DFT results

Ga2Te5 (I4/m), neutral Ga vacancy, 28-atom cell by r²SCAN => average outward displacement of the defect's nearest neighbors 0.071 Å, largest atomic shift in the host crystal 0.229 Å
Au₂O₄SiZn (P3̄m1, No. 164), neutral Zn vacancy (V_Zn), 32 atoms/cell by PBE => average outward displacement of the defect's nearest neighbors -0.006 Å, largest atomic shift in the host crystal 0.114 Å
GeSiTiZr (Pm, No. 6), neutral Ti vacancy (V_Ti) (site 4 of 4), 32 atoms/cell by PBEsol => average outward displacement of the defect's nearest neighbors -0.070 Å, largest atomic shift in the host crystal 0.150 Å
half-Heusler LuNiSb, neutral Sb vacancy (V_Sb), 24 atoms/cell by PBEsol => average outward displacement of the defect's nearest neighbors 0.128 Å, largest atomic shift in the host crystal 0.128 Å
GaO₆TaTi (P4₂nm, No. 102), neutral O vacancy (V_O) (site 2 of 3), 36 atoms/cell by PBE => average outward displacement of the defect's nearest neighbors -0.131 Å, largest atomic shift in the host crystal 0.764 Å
LaMn2Ge2 (I4/mmm), neutral Ge vacancy, 25-atom cell by PBE => average outward displacement of the defect's nearest neighbors -0.035 Å, largest atomic shift in the host crystal 0.101 Å
Ag₂Mg (C2/m, No. 12), neutral Ag vacancy (V_Ag) (site 2 of 3), 36 atoms/cell by PBE => average outward displacement of the defect's nearest neighbors -0.029 Å, largest atomic shift in the host crystal 0.138 Å
AuMnSn (F4̄3m, No. 216), neutral Sn vacancy (V_Sn), 24 atoms/cell by r²SCAN => average outward displacement of the defect's nearest neighbors 0.022 Å, largest atomic shift in the host crystal 0.036 Å
MnSbSe2I (C2/m), neutral Mn vacancy (next to 4 I and 2 Se), 30-atom cell by r²SCAN => average outward displacement of the defect's nearest neighbors 0.039 Å, largest atomic shift in the host crystal 0.135 Å
Mo₅N₈W₃ (Pm, No. 6), neutral W-on-Mo antisite (W_Mo) (site 2 of 5), 32 atoms/cell by r²SCAN => average outward displacement of the defect's nearest neighbors -0.011 Å, largest atomic shift in the host crystal 0.013 Å
AlGaNa₂O₄ (C2/m, No. 12), neutral Ga-on-Al antisite (Ga_Al), 32 atoms/cell by PBEsol => average outward displacement of the defect's nearest neighbors 0.059 Å, largest atomic shift in the host crystal 0.061 Å
Ga₂NP (P3m1, No. 156), neutral N vacancy (V_N), 36 atoms/cell by PBEsol => average outward displacement of the defect's nearest neighbors -0.087 Å, largest atomic shift in the host crystal 0.831 Å
NbO₄W (P6̄m2, No. 187), neutral Nb vacancy (V_Nb), 24 atoms/cell by PBE+D3(BJ) => average outward displacement of the defect's nearest neighbors 0.038 Å, largest atomic shift in the host crystal 1.620 Å
GaAl2N3 (Cm), neutral Ga vacancy (site 1 of 2), 36-atom cell by PBE => average outward displacement of the defect's nearest neighbors 0.163 Å, largest atomic shift in the host crystal 0.170 Å
Sc2Ni2SnTe (R3m), neutral Sc vacancy (site 1 of 2), 24-atom cell by PBEsol => average outward displacement of the defect's nearest neighbors -0.020 Å, largest atomic shift in the host crystal 0.067 Å
AlInO₃ (P6₃/mmc, No. 194), neutral Al-on-In antisite (Al_In), 30 atoms/cell by PBEsol => average outward displacement of the defect's nearest neighbors -0.188 Å, largest atomic shift in the host crystal 0.190 Å
PbPd₆Zn (P4/mmm, No. 123), neutral Zn-on-Pd antisite (Zn_Pd) (site 2 of 2), 32 atoms/cell by r²SCAN => average outward displacement of the defect's nearest neighbors -0.023 Å, largest atomic shift in the host crystal 0.093 Å
Al₃GaO₆ (Cm, No. 8), neutral Al vacancy (V_Al) (site 2 of 3), 30 atoms/cell by PBE => average outward displacement of the defect's nearest neighbors 0.147 Å, largest atomic shift in the host crystal 0.194 Å
Ba2H3NO6 (P-62m), neutral H vacancy, 24-atom cell by PBEsol => average outward displacement of the defect's nearest neighbors 0.155 Å, largest atomic shift in the host crystal 0.155 Å
HfO₄Zr (P2₁/c, No. 14), neutral O vacancy (V_O) (next to 1 Hf and 2 Zr), 36 atoms/cell by PBEsol => average outward displacement of the defect's nearest neighbors 0.000 Å, largest atomic shift in the host crystal 0.104 Å
Ge₆SiSn (P3m1, No. 156), neutral Sn vacancy (V_Sn), 32 atoms/cell by PBEsol => average outward displacement of the defect's nearest neighbors -0.537 Å, largest atomic shift in the host crystal 0.651 Å
BiS₃Sb (C2, No. 5), neutral S vacancy (V_S) (next to 1 Bi and 1 Sb), 30 atoms/cell by PBEsol => average outward displacement of the defect's nearest neighbors -0.801 Å, largest atomic shift in the host crystal 1.529 Å
Mo₃S₆Se₂W (P3m1, No. 156), neutral Se vacancy (V_Se) (next to 3 W), 36 atoms/cell by PBE+D3(BJ) => average outward displacement of the defect's nearest neighbors -0.060 Å, largest atomic shift in the host crystal 0.070 Å
GaIn₂N₄Y (Cm, No. 8), neutral Ga-on-Y antisite (Ga_Y), 32 atoms/cell by r²SCAN => average outward displacement of the defect's nearest neighbors -0.214 Å, largest atomic shift in the host crystal 0.239 Å
Ga₂PSb (P4̄m2, No. 115), neutral P-on-Sb antisite (P_Sb), 32-atom supercell at +1% (001) epitaxial strain by PBEsol => average outward displacement of the defect's nearest neighbors -0.198 Å, largest atomic shift in the host crystal 0.199 Å
AlGaPSb (R3m, No. 160), neutral Ga-on-Al antisite (Ga_Al), 28 atoms/cell by PBE => average outward displacement of the defect's nearest neighbors -0.003 Å, largest atomic shift in the host crystal 0.019 Å
HfO₈Ti₃ (Immm, No. 71), neutral O vacancy (V_O) (site 1 of 3), 36 atoms/cell by PBEsol => average outward displacement of the defect's nearest neighbors 0.277 Å, largest atomic shift in the host crystal 0.320 Å
Bi₃Ga₂In (P3m1, No. 156), neutral Bi-on-Ga antisite (Bi_Ga) (site 2 of 2), 24 atoms/cell by PBE => average outward displacement of the defect's nearest neighbors 0.265 Å, largest atomic shift in the host crystal 0.300 Å
β-InSe (P63/mmc), neutral In-on-Se antisite, 32-atom cell by r2SCAN+D3(BJ) => average outward displacement of the defect's nearest neighbors -0.066 Å, largest atomic shift in the host crystal 0.074 Å
Mo₂S₈VW (Cm, No. 8), neutral Mo vacancy (Vac_Mo) (site 1 of 2), 24 atoms/cell by PBE+D3(BJ) => average outward displacement of the defect's nearest neighbors 0.031 Å, largest atomic shift in the host crystal 0.072 Å
NbSe₈W₃ (Pmm2, No. 25), neutral Se vacancy (V_Se) (site 1 of 4), 24 atoms/cell by r2SCAN+rVV10 => average outward displacement of the defect's nearest neighbors -0.067 Å, largest atomic shift in the host crystal 0.088 Å
Ba₂Ge₂O₇Zn (P4̄2₁m, No. 113), neutral Ba vacancy (V_Ba), 24 atoms/cell by r²SCAN => average outward displacement of the defect's nearest neighbors 0.216 Å, largest atomic shift in the host crystal 0.419 Å